Calculated properties

| Compound | Symmetry | System | Functional | Remark | Result |
|---|---|---|---|---|---|
| AuNi | - | (001) thin film, approx. thickness 14 Å, Pd instead of the outermost Au | MS0 | - | electron work function 4.65 eV |
| triclinic Br2Cl4Ti3 | P1 | - | r²SCAN+D3(BJ) | doubtful | effective mass of electrons 1.16 m₀ |
| trigonal ordered NbWS3.5Se0.5 | P3m1 | sulfur-site antimony (site 7 of 7), 14.3% Sb-doped | r²SCAN+rVV10 | - | average DOS within approximately ±0.4 eV of the Fermi level 0.296 states/eV per atom |
| rhombohedral SiTi5 | R32 | neutral interstitial nitrogen atom, titanium-rich, 24 atoms/cell | PBEsol | - | E_f -2.50 eV |
| monoclinic BaO3RhSr(100) surface | C2/m | 19.6 Å thick film | HSE12s | doubtful | electron work function 3.13 eV |
| SrLaAgS2Te | Cmcm | - | r²SCAN | - | E_f -1.74 eV/atom |
| Ni2Cu | I41/amd | (001) surface, 10.5 Å film | HISS | - | net spin moment 0.60 μB per atom |
| tetragonal GaNaSe2 | I-42d | - | PBEsol | - | bulk modulus K 28 GPa |
| AlB2-type B2U(11-20) surface | - | 10.7 Å thick film | PBEsol+SOC | - | average DOS within approximately ±0.2 eV of the Fermi level 1.454 states/eV per atom |
| tetragonal BiCa4ITe2 | I4/mmm | - | PBEsol | - | reciprocal of the direction-averaged inverse hole effective mass 0.361 m₀; modulus of rigidity (Hill average) 21.78 GPa; isotropic Young's modulus in the Voigt–Reuss–Hill (VRH) scheme 54.12 GPa; C11 86.87 GPa; C12 12.26 GPa |
| monoclinic Al8CaFe4 | C2/m | neutral interstitial nitrogen atom, 26-atom host supercell | HSE06 | - | average DOS within approximately ±0.4 eV of the Fermi level 0.275 states/eV per atom; degree of spin polarisation around EF -12.74 %; net spin magnetic moment per cell 18.41 μ_B; maximum atom-resolved spin moment 2.583 μ_B |
| tetragonal Co2PtTi | P4/mmm | platinum-site gold, 25% Au-doped | LAK | - | average DOS within approximately ±0.4 eV of the Fermi level 0.428 states/eV per atom; degree of spin polarisation around EF -58.04 %; net spin magnetic moment per cell 6.431 μ_B; maximum atom-resolved spin moment 1.492 μ_B |
| Heusler AlCo2Ti | - | cobalt-site tantalum, 6.25% Ta-doped | PBEsol | - | average DOS within approximately ±0.4 eV of the Fermi level 0.694 states/eV per atom; degree of spin polarisation around EF 14.08 %; net spin magnetic moment per cell 4.101 μ_B; maximum atom-resolved spin moment 0.536 μ_B |
| hexagonal Rh3Sn | P63/mmc | neutral tin on the rhodium site, tin-rich, 24 atoms/cell | r²SCAN | - | E_f -0.14 eV |
| monoclinic BiO4Sc(001) surface | P2/c | 5.3 Å thick film | HISS | - | calculated E_gap 3.14 eV |
| monoclinic Ba3NiO6Zn2 | C2 | - | PBEsol | - | bulk modulus K 92 GPa |